First-principles data

- h-BN-like GaN with 8.33% In substitution on the cation sublattice, layers constrained to be planar, clamped to the wurtzite phase's (0001) plane at -1% biaxial strain, one quasi-random Ga44In4N48 cell: r²SCAN+rVV10 Ga effective coordination number 3.1, d_mean(Ga), bond length 1.830 Å, In effective coordination number 3.6, d_mean(In), bond length 2.055 Å, N effective coordination number 3.0, d_mean(N), bond length 1.836 Å
- Aurivillius-phase SrBi2Ta2O9 [Cmc21], Er on Ta's site: DD-RSH-CAM (remark: a further charge may be stable) q_max (stable charge states) 0.00 e, lowest thermodynamically stable charge state -2 e
- h-BN [P63/mmc], N on B's site next to a vacancy of B, at the measured lattice, charge 0, Cs symmetry, local vibrational mode: the only one, mainly a stretch of N-N: PBEsol (remark: may lie within the host's longitudinal optical band) ω_harm 1565 1/cm
- Ru(0001)-(2×2) with 0.25 ML of O in hcp sites, Cl atom (bonded to Ga, and to Ru of the surface) of intact adsorbed GaCl3, coverage 0.99 per nm²: r²SCAN on r²SCAN+rVV10 geometries (remark: at best metastable, as a reacted form is lower) ground-state q_Bader(Cl) -0.53 e, Bader charge on core-ionised Cl, counting the hole's positive charge 0.01 e, adsorbate Bader electron gain in the core-hole state (overstates charge transfer) 0.41